First-principles data

r²SCAN+rVV10 predicts that Be/Si co-substituted wurtzite GaN with cation-site fractions of 12.5% Be and 12.5% Si (stress-free, one Ga36Be6Si6N48 SQS, homogeneous ferroelectric reversal along the path through the layered-hexagonal nonpolar reference) (remark: this method missed its lab check; real films switch at far lower fields) has an intrinsic coercive field from the path's steepest slope (forward) of 38.4 MV/cm and an intrinsic coercive field from the path's steepest slope (backward) of 38.5 MV/cm.

HISS predicts that the N_O defect in zirconium silicate (I41/amd, no. 141) (spin-polarized, total moment 1 μB at charge state +2 and 0 μB at charge state +1, not the lowest-energy structure but a metastable one at charge state +1) (remark: one charge is never the lowest (negative U); the same atoms are lower as another defect; such values missed their lab check) has an emission width at 0 K (electron capture at charge +2) of 0.68 eV.

DFT-PBEsol gives Be+Ge co-substituted AlN in the zinc blende structure (cation site fractions: Be 12.5%, Ge 12.5%) (zero external stress, random alloy modelled by one Al36Be6Ge6N48 SQS) (remark: not checked against measurements) a lattice constant a of 4.339 Å.

r²SCAN+rVV10 on rev-vdW-DF2 geometries gives an ordered monolayer of the phosphonic acid C10H6F17O3P (R-PO(OH)2 → RPO3H* + H*, R = 1H,1H,2H,2H-perfluorodecyl, H* on a surface anion) on bare (1-102) surface of α-Al2O3 (2-molecule cell, 2.74 molecules/nm²) (remark: not checked against measurements; protons moved, so the layer isn't quite the equation's product) a reaction energy per molecule (from the uncoated surface and the gas, negative if favourable) of -5.09 eV.

LAK on r²SCAN geometries gives an In atom (neighbours O at 2.13, 2.13, 2.21, 2.22, 2.28 and 2.30 Å; nearest metal Zn at 2.87 Å; 4.97 Å from the defect) at an O vacancy with one H 2.0 Å away (charge 0; as H on metal; the missing O was bonded to 1 In, 1 Ga and 1 Zn; the metals nearest to the vacant site are Ga at 1.7 Å, In at 2.3 Å, Zn at 2.6 Å, Zn at 2.9 Å and Ga at 3.4 Å) in a-InGaZnO (In:Ga:Zn = 2:1:1) (remark: not checked against measurements; a learned potential made the glass; the isotropic part lacks core polarization; this form is never the stable one in HSE06) an isotropic ¹¹⁵In hyperfine coupling of 72.2 MHz, a principal ¹¹⁵In hyperfine value (smallest in size) of 69.2 MHz, a principal ¹¹⁵In hyperfine value (middle in size) of 69.6 MHz and a principal ¹¹⁵In hyperfine value (largest in size) of 77.8 MHz.

DFT-r2SCAN predicts that the Si_As–V_Ga complex in cubic gallium arsenide (total magnetic moment 0 μB for q = -2 and 1 μB for q = -3) (remark: the pair isn't bound at some charges; such energies were too low in their lab check) has a vertical photoionization energy (electron release from charge -3) of 0.16 eV and a vertical emission energy if radiative (hole capture at charge -3) of 0.80 eV.

rev-vdW-DF2 predicts that SiFCH3* → SiCH3* + F* on the Si-terminated Mo5Si3(110) surface has a Si-F distance in the transition state (breaking bond) of 2.62 Å, a magnitude of the transition state's imaginary frequency (rigid slab) of 54 cm-1, a net Bader charge on the adsorbate in the transition state of -0.70 e and a zero-point correction to the forward barrier of -0.02 eV.

DD-PBE0 predicts that F on O's site in amorphous In-Ga-Zn oxide (In:Ga:Zn = 4:1:1) (at an O site originally bonded to Zn at 1.96 Å, In at 2.09 Å, In at 2.14 Å, In at 2.20 Å) (remark: a learned potential made the glass; not checked against measurements; one site in one model) has a Fermi level, counted upwards from the conduction band minimum, at which the ion takes two electrons and parts into a neutral O vacancy and a distant ion (charge +1) of 0.56 eV.

DFT-HSE06 gives Zr on Ga's site next to interstitial O in β-Ga2O3 (C2/m) (charge 0, spin 1/2, on the Ga site with 6 O at a mean 2.00 Å, about C1 symmetry, nucleus: O with 2 Ga at 1.86 to 1.92 Å, 1 O at 2.05 Å and 1 Zr at 2.06 Å, 2.05 Å from the atom with the most spin) (remark: this charge is never the stable one) an isotropic ¹⁷O hyperfine coupling a of -51.4 MHz, an axial ¹⁷O hyperfine coupling b (A∥ = a + 2b) of -46.3 MHz, a quadrupole coupling eQVzz/h of ¹⁷O of -2.48 MHz, a field-gradient asymmetry η of 0.39, a net spin on the atom (in its Voronoi cell) of 0.256 electrons and a net s spin on the atom (in its PAW sphere) of 0.008 electrons.

HSE06 on r²SCAN geometries gives an O atom (bonded to 3 In at 2.07 to 2.09 Å) in a-InGaZnO (In:Ga:Zn = 10:1:1) (quenched structure 6, no defects) (remark: such values missed their lab check; a learned potential made the glass) a quadrupole coupling C_Q of ¹⁷O of 5.22 MHz.

HSE06-D3//r²SCAN+rVV10 predicts that hexafluorobutadiene adsorbed on bare bixbyite Y2O3(111) (0.52 intact molecules per nm²) (remark: not checked against measurements; at best metastable, as a reacted form is lower in r2SCAN+rVV10) has an adsorption energy (negative if bound) of -2.86 eV.

r²SCAN+rVV10 predicts that a gain peak (mostly the antisymmetric deformation of CH3 bonded to Si; the lower in wavenumber of 2 such) in the infrared difference spectrum (after less before, reacting groups only, field normal to the surface, 20 cm-1 line width) of the step S-H* + SiMe3(NMe2) → S-SiMe3* + HNMe2 on H2S/zb-ZnS(110) (one molecule per top-layer Zn, 1/3 dissociated into SH and H) (1.2 nm² supercell) (remark: not checked against measurements; the product may have lower forms) has an infrared intensity gained (per cell, as that of one line of the same height) of 3.8 km/mol.

r²SCAN on HSE06 geometries predicts that the S_O–Zr_Si complex in low quartz (silica) (charge +1, spin 1/2, about C1 symmetry, nucleus: O with 2 Si at 1.60 to 1.62 Å, 3.05 Å from the atom with the most spin, the higher in isotropic coupling's size of 2 such) has a quadrupole coupling eQVzz/h of ¹⁷O of -5.04 MHz and a net spin on the atom (in its Voronoi cell) of 0.028 electrons.

DFT-HSE06 predicts that the Li_Ga–Si_Ga complex in wurtzite gallium nitride (P63mc, no. 186) (most favourable atomic arrangement for each defect charge) (remark: not checked against measurements) has a transition level above valence band (0/-1) of 0.83 eV, a pressure coefficient of the transition level's height above the valence band (0/-1) of -10 meV/GPa and a pressure coefficient of the transition level's depth below the conduction band (0/-1) of 48 meV/GPa.

DFT-PBEsol gives Er-doped polar orthorhombic Hf0.5Zr0.5O2 (Pca2₁) with Er on 6.25% of cation sites and charge-compensating vacancies on 1.56% of O sites ((111) thin film, in-plane biaxial strain 0%, one Hf15Zr15Er2O63 quasirandom supercell, homogeneous ferroelectric switching along the polar/spacer layer-exchange path) (remark: the same calculation in r2SCAN+rVV10 missed its lab check; real films switch at far lower fields) an intrinsic coercive field from the path's steepest slope (forward) of 10.6 MV/cm and an intrinsic coercive field from the path's steepest slope (backward) of 8.5 MV/cm.

HISS gives the Ru_Ti defect in rutile (titanium dioxide) (total magnetic moment 2 μB for q = +2 and 3 μB for q = +1) (remark: depends on the cell's size) a mass-weighted displacement ΔQ between the charge states (+2/+1) of 2.86 amu^½ Å and a largest displacement of an atom between the charge states (+2/+1) of 0.12 Å.